wurtzite BeO with 41.7% Zn on the cation sublattice, cell relaxed to zero stress, single Be$_{28}$Zn$_{20}$O$_{48}$ SQS, all units switched together via the layered hexagonal phase
functional: DFT-r2SCAN
P$_{sp}$ (half the switching charge along c): 105.7 μC/cm²

Mo(C6H6)2 adsorbed on Si-terminated tetragonal MoSi2(112)
functional: r2SCAN+rVV10//rev-vdW-DF2
remark: the same calculation in rev-vdW-DF2 missed its lab check on binding energies
harmonic Gibbs free energy of adsorption at 10 Pa and 200 °C: 0.23 eV

amorphous In-Ga-Zn oxide (In:Ga:Zn = 3:2:1), O atom (bonded to 3 In and 1 Ga; 2.68 Å from the defect) at an O vacancy holding two H (charge +2; as one H on metal and a hydroxyl; the missing O was bonded to 3 In and 1 Ga; nearest metals In at 2.1 Å, In at 2.2 Å, Ga at 2.4 Å, In at 2.4 Å and Ga at 3.7 Å)
functional: DFT-r2SCAN
remark: not checked against measurements; a learned potential made the glass; without the cell's charged background, about 0.2 eV higher per unit of positive charge; with the core hole its sign may differ
ΔE$_B$(O 1s, initial state) with respect to the pristine-film O average: 0.55 eV
ΔE$_B$(O 1s, initial state) with respect to the same site in the defect-free cell: 0.18 eV

AlN, Al-site As, N↑ − N↓ equivalent to 1 μB at q = +1 and 0 μB at q = 0
functional: DFT-HSE06
remark: one charge is never the lowest (negative U); such energies were too low in their lab check
photon energy of vertical emission on electron capture at charge +1, if radiative: 1.23 eV
E$_{opt}$ (vertical), electron photoionization to the conduction band from charge 0: 4.10 eV
vertical optical emission energy, defect to valence band, charge 0 before capture: 1.49 eV
vertical photoionization energy for hole emission from charge state +1: 4.36 eV

amorphous indium zinc oxide with an atomic In:Zn ratio of 1:2, In atom (bonded to 5 O; to 6 O without the defect; 2.61 Å from the defect) at an O vacancy (charge 0; the missing O was bonded to 2 In and 2 Zn; nearest metals In at 1.7 Å, Zn at 2.1 Å, Zn at 2.4 Å, In at 2.6 Å and Zn at 3.2 Å)
functional: LAK on r2SCAN geometries
remark: such values missed their lab check, which had only other elements; a learned potential made the glass; it may ionize in a larger cell
¹¹⁵In quadrupole coupling C_Q (eQV_zz/h): 277 MHz

monoclinic Ga$_2$O$_3$, pair made of O-site S and an O vacancy, on O bonded to 3 Ga at 1.91 Å on average and O bonded to 3 Ga at 1.91 Å on average, magnetization 1 μB per cell at charge +1 and 0 μB per cell at charge 0, not the lowest-energy form at charge 0
functional: DD-r2SCAN
remark: one charge is never the lowest (negative U); one vibration describes it poorly; such values missed their lab check
Huang-Rhys parameter for charge state +1, from the relaxed geometry of charge state 0: 65
effective phonon energy at charge +1, +1/0 configuration coordinate: 26 meV
Huang-Rhys parameter for charge state 0, from the relaxed geometry of charge state +1: 49
effective phonon energy at charge 0, +1/0 configuration coordinate: 23 meV

cubic Y2O3 [Ia-3], Bi on Y's site, on the Y site with 6 O neighbours at a mean 2.28 Å, net spin 0 μB at charge 0 and 1 μB at charge -1
functional: DD-r2SCAN + one-dimensional multiphonon theory with HSE06 coupling
remark: one charge is never the lowest (negative U); such values missed their lab check badly, and real capture can be far faster
direct multiphonon-emission cross section for conduction-band electron capture at 300 K, q = 0: 5.5e-15 cm²

amorphous indium gallium oxide with an atomic In:Ga ratio of 3:1, O atom (bonded to 4 In; 3.01 Å from the defect) at an O vacancy holding one H (charge -1; as H on metal; the missing O was bonded to 4 In; nearest metals In at 1.7 Å, In at 2.3 Å, In at 2.4 Å, In at 2.7 Å and In at 3.2 Å)
functional: DFT-r2SCAN
remark: not checked against measurements; a learned potential made the glass; it may ionize in a larger cell; metals trap two of the electrons, and in HSE06 such forms are almost never as stable as charge +1; without the cell's charged background, about 0.2 eV higher per unit of positive charge; with the core hole its sign may differ
ΔE$_B$(O 1s, initial state) with respect to the pristine-film O average: -0.05 eV
ΔE$_B$(O 1s, initial state) with respect to the same site in the defect-free cell: -0.29 eV

reaction Co(iPr-dad)2* → Co(iPr-dad)* + iPr-dad* on Co/Si-terminated CoSi(100) precovered with 15.4 Si per nm², 1.56 nm² cell, iPr-dad: 1,4-diisopropyl-1,4-diazabutadiene
functional: r2SCAN+rVV10//rev-vdW-DF2
remark: the same calculation in rev-vdW-DF2 missed its lab check on clean surfaces' barriers; the barrier may be far too high, as the path may not begin at the reactant's lowest pose; the surface itself rearranges; the energy of spin polarization is rev-vdW-DF2's; the layer is metastable; only an estimate, as no saddle converged; the slab's lower magnetic state isn't used
apparent activation energy relative to the gas-phase reactant: -1.45 eV

reaction Ni(CH2CHCH2)(Cp)* → Ni(cyclo[CCHCHCHCH])(CH2CHCH2)* + H* on Ni/Si-terminated NiSi(111) precovered with 3.5 CH3 per nm², 1.16 nm² surface supercell
functional: r2SCAN+rVV10//rev-vdW-DF2
remark: the same calculation in rev-vdW-DF2 missed its lab check on clean surfaces' barriers; the layer rearranges into a higher form than its reference, and a lower one may exist; the barrier may be far too high, as the path may not begin at the reactant's lowest pose
intrinsic activation energy of the surface step, from the adsorbed reactant: 1.27 eV

a-InGaZnO (In:Ga:Zn = 2:3:1), O atom (neighbours Ga at 1.91 Å (which has 4 O), Ga at 2.12 Å (4 O), In at 2.15 Å (5 O), In at 2.57 Å (6 O); 2.4 Å from the defect) at an O vacancy (charge 0; the missing O was bonded to 2 In and 2 Ga; nearest metals In at 1.9 Å, Ga at 1.9 Å, Ga at 2.4 Å, In at 2.4 Å and In at 3.6 Å), broadened by 1 eV, energy scale aligned to the experimental peak of ZnO
functional: LAK with a full core hole on r2SCAN geometries
remark: not checked against measurements; a learned potential made the glass
O K-edge XAS peak cross-section (1st of 3 peaks): 1.22 Mb
σ$_{abs}$ at O K-edge peak 2 of 3: 0.86 Mb
O K-edge XANES intensity at the top of peak 3 of 3 (as a cross section): 0.67 Mb

beryllium interstitial in amorphous Ti$_{37}$Al$_{27}$C$_{36}$, atom relaxed after insertion at the largest voids, unweighted mean over sites
functional: RPBE on r2SCAN geometries
remark: not checked against measurements; a learned potential made the glass; the glass settled further at some sites
insertion energy relative to bulk Be: 0.06 eV

individual Ag adatom at the Al(111) B-step with triangular microfacets
functional: transition-state theory on r2SCAN+rVV10
remark: this method missed its lab check on barriers; the prefactor is assumed, and may be tenfold off; only a scale, as the barrier is under 3 kT
single-path rate of adatom descent at the step via atomic exchange at 100 °C: 1e+11 s⁻¹
single-path rate of adatom descent at the step via atomic exchange at 250 °C: 2.1e+11 s⁻¹
single-path rate of adatom descent at the step via atomic exchange at 400 °C: 3.3e+11 s⁻¹

polar orthorhombic (Pca21) ZrO2 with Al on 3.12% of the cation sites and H on 1.56% of the anion sites, stress-free, one quasi-random Zr31AlO63H cell, single domain, axis 1 the long one and 3 along the polarization as counted from fluorite
functional: DFT (LDA)
remark: not checked against measurements
e$_{33}$: -1.94 C m⁻²
e$_{31}$: -1.27 C m⁻²
e$_{32}$: -1.76 C m⁻²
e$_{15}$: -0.19 C m⁻²
e$_{24}$: 0.79 C m⁻²

cleavage of Ta(CH$_3$)$_3$Cl$_2$* into Ta(CH$_3$)$_3$Cl* + Cl* on a TaSi$_2$(10$\bar{1}$2) slab terminated by Si and pre-covered by 6.5 CH$_3$ per nm², 1.53 nm² surface supercell
functional: harmonic transition-state theory on RPBE//rev-vdW-DF2
remark: the saddle has no imaginary mode on a rigid slab; the surface itself rearranges; the layer rearranges into a higher form than its reference, and a lower one may exist; may be too fast, as any rise to the separated fragments isn't counted
log10 of the reactive sticking probability at 300 °C, assuming no blocking by the layer: -49.6

α-cristobalite SiO$_2$(101) with a single-silanol surface concentration of 4.9 × 10¹⁴ cm⁻², reaction O-H* + SiMe(NMe2)3 → O-SiMe(NMe2)2* + HNMe2 (first ligand exchange), 1.63 nm² surface cell
functional: r2SCAN+rVV10
newly formed Si–O bond distance in the final state: 1.66 Å